Simulation summary

tetragonal ordered Hf₀.₂Zr₀.₈C (I4/mmm), (110) facet, 4.7 Å thick film by DFT-HSE06 (remark: doubtful: it includes the strain energy of another functional's geometry) => surface energy 1.78 J/m2
tetragonal Cd₂SPo (I4̄2d), (110) facet, 4.4 Å thick film by DFT-PBEsol => computed smallest direct gap 1.852 eV
triclinic ThTa₂O₇ (P1̄), neutral missing Th atom, periodic cell with 40 atoms by DFT-PBEsol (remark: doubtful: it relaxed to a cell whose proportions differ from the given one's by over 8%) => net spin moment of the cell 2 μB, largest spin moment on one atom 0.422 μB
orthorhombic CrNiP (Pnma), (001) facet, 6.7 Å thick film by DFT-HSE06 (remark: not the ground state; doubtful: it includes the strain energy of another functional's geometry) => surface energy 1.74 J/m2